DFT results

crystal; space group; case; functional; remark; result
NiSi; Pnma; C–C complex, with each C sitting off-centre in its own Ni vacancy,, MnP type structure, 96-site supercell, 2.78 Å apart, on lattice sites 2.65 Å apart, sharing no host neighbours, one C beside 3 Si and 1 Ni, one C beside 4 Si; RPBE on rescaled r²SCAN geometries; "not checked against measurements; may include binding to the vacancy beside C; the interaction reaches far, so further shells and periodic images may matter"; binding energy (positive if they attract) 0.769 eV
Al3Ni2; P-3m1; vacancy-mediated tantalum diffusion, on Ni's site, paired with a vacancy of Ni; r2SCAN; "not checked against measurements; may not be converged with the cell's size"; solute-vacancy binding energy (positive if they attract) 1.48 eV
Si(100)-2×1 fully covered by F-Si-Si-F dimers; -; one impact of a neutral 25 eV Kr atom, incident along the normal, on a line that passes 1.31 Å from Si 2.5 Å below the top and 0.63 Å from Si 3.9 Å below the top, slab at 0 K; r²SCAN molecular dynamics; "not checked against measurements; one trajectory, not a mean"; "relaxed depth of the Kr that stays (below the host's highest atom, negative above it) 2.5 Å; distance from the Kr that stays to the nearest Si atom (after relaxing) 2.57 Å; number of the slab's bonds left broken (between the atoms that remain, after relaxing) 3; number of new bonds in the slab (between the atoms that remain, after relaxing) 2"
intermediate in the aqueous oxidation of the Si-Si bond of SiF3-SiH2CH3 (a cluster model of carbon-doped silicon) by peracetic acid; -; "3 further explicit waters, etchant at 1 mol/L, multistep oxidation; at this point: adduct"; B3LYP-D4/C-PCM; -; "Si-Si distance (bond to the leaving group) 2.359 Å; Si-O distance (new bond) 1.817 Å; angle between the new bond and the bond to the leaving group 87 degrees"
ZnO (wurtzite), Al content 4.17% of cation sites, compensating cation vacancies 2.08% of cation sites; -; stress-free, one quasi-random Zn45Al2O48 cell, single domain; HSE06; not checked against measurements; "piezoelectric constant e33 1.18 C/m²; piezoelectric constant e31 -0.52 C/m²; piezoelectric constant e15 -0.43 C/m²; piezoelectric constant e31,f of a clamped film -1.08 C/m²"
gas-phase protolysis Ni(Me-amd)2 + HCOOH → Ni(Me-amd)(HCOO) + HMe-amd; -; HMe-amd: N,N'-dimethylacetamidine, Me-amd: N,N'-dimethylacetamidinate; transition-state theory with Eckart tunneling on PBE0-D3(BJ)//ωB97X-D3(BJ); "the same calculation in ωB97M-V missed its lab check on rates; spin-contaminated; overstated, as the saddle lies below the reactants"; "log10 of the rate constant in cm³ molecule⁻¹ s⁻¹ (100 °C, high-pressure limit) -9.6; log10 of the rate constant in cm³ molecule⁻¹ s⁻¹ (200 °C, high-pressure limit) -10.4; log10 of the rate constant in cm³ molecule⁻¹ s⁻¹ (300 °C, high-pressure limit) -11.1; log10 of the rate constant in cm³ molecule⁻¹ s⁻¹ (400 °C, high-pressure limit) -11.6"
prereaction complex for the ligand exchange IrH2F4(g) + AlH3(g) → IrH3F3(g) + AlH2F(g); -; doublet; r²SCAN-D4//ωB97X-D3(BJ); "not checked against measurements; a species has a lower, rearranged form; strong spin-orbit coupling is left out"; enthalpy at 298 K relative to the separated reactants -183.6 kJ/mol
monoclinic O2Zr; P2_1/c; Cl_O-Si_Zr, charge 0, spin 1/2, on the O site with 3 Zr at a mean 2.09 Å, about C1 symmetry, nucleus: O with 4 Zr at 2.12 to 2.31 Å, 2.12 Å from the atom with the most spin; DD-PBE0 on HSE06 geometries; this charge is never the stable one; "isotropic ¹⁷O hyperfine coupling a 1.22 MHz; axial ¹⁷O hyperfine coupling b (A∥ = a + 2b) -6.40 MHz; quadrupole coupling eQVzz/h of ¹⁷O 0.28 MHz; net spin on the atom (in its Voronoi cell) 0.073 electrons"